orthorhombic nickel germanide (space group Pnma), -3% isotropic strain within the (010) plane
functional: DFT (PBE)
remark: doubtful
energy relative to the unstrained structure: 11.78 meV/atom

monoclinic Pt₃PdGeSi₃ (space group Pm), uniaxial strain ε = -2.4% along [010]
functional: DFT (PBEsol)
atomic volume: 15 Å3/atom